- intermediate of the gas-phase ligand exchange VOCl3 + Al(N(CH3)2)3 → VO(N(CH3)2)Cl2 + Al(N(CH3)2)2Cl, S = 0, new bonds formed and old bonds not yet broken: ωB97X-D3(BJ) V–Cl distance (bond broken in the reaction) 2.49 angstrom, Mayer bond order of the V–Cl bond broken in the reaction 0.60, Al–N distance (bond broken in the reaction) 1.98 angstrom, Mayer bond order of the Al–N bond broken in the reaction 0.54, V-N internuclear distance for the bond formed in going from reactants to products 2.00 angstrom, Mayer bond index of the V-N bond that the reaction creates 0.75